First-principles data

| crystal | symmetry | case | theory | remark | result |
|---|---|---|---|---|---|
| CaCu3PdZn2 | Fmm2, No. 42 | -1.6% biaxial strain in the (001) plane | DFT-r2SCAN | doubtful | D(E) averaged from about 0.2 eV below to about 0.2 eV above EF 0.319 states/eV per atom |
| Nb8Au | I4/mmm, No. 139 | - | optB88-vdW | - | D(E) averaged from about 0.2 eV below to about 0.2 eV above EF 0.909 states/eV per atom |
| Sn2TiS3Te3 | P3m1, No. 156 | on the lattice of Sn2ZrS3Te3 | mBEEF | doubtful: the average over energy may be far from the value at the Fermi level itself, and can even change the other way | D(E) averaged from about 0.2 eV below to about 0.2 eV above EF 0.253 states/eV per atom |
| Zn2GaIn | Pmma | - | DFT (LDA) | - | D(E) averaged from about 0.2 eV below to about 0.2 eV above EF 0.343 states/eV per atom |
| Zr2W2N3 | C2/m | +1.6% uniaxial strain along [100] | r2SCAN+SOC | - | D(E) averaged from about 0.2 eV below to about 0.2 eV above EF 0.244 states/eV per atom |
| CaSrZn2Sn2 | P-3m1 | - | vdW-DF3-opt2 | - | D(E) averaged from about 0.2 eV below to about 0.2 eV above EF 0.207 states/eV per atom |
| Ca2In | P-62m | on the lattice of Sr2In | r2SCAN+SOC | - | D(E) averaged from about 0.2 eV below to about 0.2 eV above EF 0.660 states/eV per atom |
| CrIr | P4/mmm, No. 123 | - | DFT-r2SCAN | doubtful: a missing or small moment may come from starting with too little spin, or none | D(E) averaged from about 0.2 eV below to about 0.2 eV above EF 0.831 states/eV per atom; avg. Fermi velocity vF 4.521 10⁵ m/s; modulus of rigidity (Hill average) 191.4 GPa; Young's modulus (Voigt–Reuss–Hill average) 482.7 GPa; elastic constant C11 704.7 GPa; elastic constant C12 79.76 GPa |
| Ta2MoS4Se2 | P-6m2, No. 187 | +1.5% biaxial strain in the (0001) plane | DFT-HSE06 | - | D(E) averaged from about 0.2 eV below to about 0.2 eV above EF 0.417 states/eV per atom |
| Ba2Pd3SiZn4 | C222 | - | OFR2 | - | D(E) averaged from about 0.2 eV below to about 0.2 eV above EF 0.363 states/eV per atom |
| Mn2Ni3 | R-3m, No. 166 | -3.6% biaxial strain in the (10-10) plane, other dimensions held | DFT-PBEsol | doubtful | D(E) averaged from about 0.2 eV below to about 0.2 eV above EF 1.519 states/eV per atom; largest single-site spin moment (m_max) 0.402 Bohr magnetons |
| Ga2S2Se | R-3m, No. 166 | on the lattice of Sc2S2Se | rev-vdW-DF2 | - | D(E) averaged from about 0.2 eV below to about 0.2 eV above EF 0.272 states/eV per atom |
| Ru3NiSi4 | R3, No. 146 | - | rMS-RPBEl | - | D(E) averaged from about 0.2 eV below to about 0.2 eV above EF 0.635 states/eV per atom |
| Co4PtNi3 | C2/m | -0.75% biaxial strain in the (100) plane | DFT-r2SCAN | - | D(E) averaged from about 0.2 eV below to about 0.2 eV above EF 1.040 states/eV per atom; DOS spin polarization near EF -70.91 %; largest single-site spin moment (m_max) 1.954 Bohr magnetons |
| Zr2FeSi2 | C2/m, No. 12 | -0.5% uniaxial strain along [001] | DFT-r2SCAN | - | D(E) averaged from about 0.2 eV below to about 0.2 eV above EF 0.477 states/eV per atom; elastic strain energy 0.290 meV atom⁻¹; σ_uniaxial (tensile > 0) -1.271 GPa |
| SrCaPd2Ga4Si2 | C2, No. 5 | - | HSEsol | - | D(E) averaged from about 0.2 eV below to about 0.2 eV above EF 0.223 states/eV per atom |